Simulation summary

r2SCAN+rVV10 run on K2Ge2O3 [I213] finished: net magnetization = 0.00 μB per atom
r²SCAN run on B2 PdCu (110) finished: surface formation energy = 1.64 J/m2
at 0 K, the Pockels tensor run on ordered Sb2Se2.25S0.75 [P-1] finished: maximum clamped Pockels coefficient r^S = 0.00 pm/V, maximum clamped electro-optic figure of merit n³r/ε (ε along the field) = 0.00 pm/V, highest clamped EO figure of merit n³r = 0.00 pm/V
phonons at Γ and the response to a field (r2SCAN) run on Cu3Hg2Ga3Si4Te16 [P-4], temperature: 600, bands: hse06, carriers: electrons, doping: 19 finished: εs (AMSET input) = 13.2, effective polar-mode energy Epo = 15 meV
r2SCAN+U run on LiMgCr(PO4)2 [Cm] finished: compression modulus = 119 GPa
r²SCAN run on LiBa3Nb2O5(BO3)2F [Imm2] finished: net magnetization = 0.00 μB per atom
GGA-PBEsol run on CaCuZn4 (11-21) [P-6m2] finished: surface formation energy = 1.13 J/m2
HSE run on Sr3PbSeS3 [P4/nmm] finished: computed smallest direct gap = 1.52 eV
r²SCAN run on Zn3MoN4 [Pmn2_1] finished: net magnetization = 0.00 μB per atom
anisotropic Eliashberg theory in r2SCAN run on L21 Ru2TiAl, spin-orbit: if heavy finished: anisotropic Eliashberg Tc with the r2SCAN functional (incl. SOC correction, if any) = 2.0 K
r2SCAN+D4 run on silicon monosulfide (SiS) [Pnma], (210) surface finished: surface formation energy = 0.18 J/m2
r2SCAN+U run on Sr16Cu8O23 [P-1] finished: E_f = -2.37 eV/atom